First-principles data

[PBEsol] VCr2O6 (P4_2/mnm), (001)-oriented surface, 17.1 Å slab: work function = 4.52 eV
[PBE] TiGeSi (Fdd2), (010) surface, 8.5 Å film: work function = 3.60 eV
[PBE+D4] CuGaAl (F-43m), (110) surface, 6.1 Å film: work function = 4.43 eV
[PBEsol] MoS2, substitutional Sb on the S site in a sheet, 4.17% Sb doping (remark: doubtful): work function = 5.52 eV
[PBEsol] MgAu2PbSn2 (R3m), (11-20)-oriented surface, 6.9 Å slab: work function = 4.15 eV
[vdW-DF-cx] TiC (P6_3/mmc), (10-10)-oriented surface, 12.4 Å slab: work function = 3.47 eV [measured: TiC (Fm-3m): work function = 3.5 eV]
[PBEsol] GaAl6 (C2/m), (100)-oriented surface, 14.1 Å slab: work function = 4.03 eV
[LDA] MoSeTe (P2_1/m), 2D slab, 5-layer slab: work function = 4.94 eV
[PBE] Pt2Mo-type VNi2, (001)-oriented surface, 11.3 Å slab: work function = 4.91 eV
[PBE] ordered PtGe0.5Si0.5 (P2_1/m), (010)-oriented surface, 3.6 Å slab: work function = 4.78 eV
[PBE] ordered Pb2Si0.5Ge0.5 (P4/mmm), (101)-oriented surface, 16.6 Å slab: work function = 3.67 eV
[PBEsol] Ca2SnGe (Amm2), (010) surface, 7.0 Å film: work function = 3.38 eV
[PBE] TaN, film with its surfaces parallel to the (10-10) planes, roughly 8 angstroms thick: work function = 4.33 eV
[r2SCAN] ordered PdTe0.5S1.5 (P2_1), (001)-oriented surface, 18.6 Å slab (remark: doubtful: the cells may differ in a second way, such as a distortion that only some of them made, so their differences needn't come from the stated change): work function = 4.85 eV
[PBE] ordered Ta0.5Nb0.5WS4, 2D slab: work function = 5.93 eV
[HSE06] ordered Ta0.5Nb0.5Sb (Imm2), (010)-oriented surface, 9.3 Å slab: work function = 4.85 eV